We ran HSE06 on Ba3Ag3Bi2Sb [P-6m2] and found that its ρ<sub>calc</sub> is 7.09 g/cm3.
We ran r2SCAN on Sr<sub>2</sub>ScOsO<sub>6</sub> [C2/m] and found that its ρ<sub>calc</sub> is 6.59 g/cm3, its energy relative to competing phases is -100 meV atom⁻¹ and its crystal binding energy relative to isolated atoms is 6.07 eV per atom.
We ran r2SCAN on LiOsBrF<sub>5</sub> [P4/n] and found that its ρ<sub>calc</sub> is 4.56 g/cm3, its energy relative to competing phases is 17 meV atom⁻¹ and its crystal binding energy relative to isolated atoms is 4.00 eV per atom.
When CrTi<sub>2</sub>O<sub>6</sub> [C2/c] is calculated with PBE, the ρ<sub>calc</sub> is 3.98 g/cm3, the energy relative to competing phases is 55 meV atom⁻¹, the crystal binding energy relative to isolated atoms is 6.33 eV per atom and the DOS(E<sub>F</sub>) is 0.17 per eV per atom.
When NaMoO<sub>2</sub>(IO<sub>4</sub>) [P2<sub>1</sub>2<sub>1</sub>2] is calculated with r2SCAN+rVV10, the ρ<sub>calc</sub> is 4.56 g/cm3, the energy relative to competing phases is 21 meV atom⁻¹ and the crystal binding energy relative to isolated atoms is 4.33 eV per atom.
When Sc<sub>3</sub>AlO<sub>6</sub> [R-3] is calculated with r2SCAN, the ρ<sub>calc</sub> is 3.90 g/cm3, the energy relative to competing phases is -1 meV atom⁻¹ and the crystal binding energy relative to isolated atoms is 6.99 eV per atom.
We ran PBE on Na<sub>2</sub>SnO<sub>2</sub> (sodium stannite) [C2/m] and found that its ρ<sub>calc</sub> is 3.56 g/cm3, its energy relative to competing phases is 42 meV atom⁻¹ and its crystal binding energy relative to isolated atoms is 3.71 eV per atom.
We ran r2SCAN+rVV10 on La5SbSe4 [I4/mmm] and found that its ρ<sub>calc</sub> is 6.37 g/cm3, its energy relative to competing phases is 21 meV atom⁻¹, its crystal binding energy relative to isolated atoms is 5.58 eV per atom and its DOS(E<sub>F</sub>) is 0.53 per eV per atom.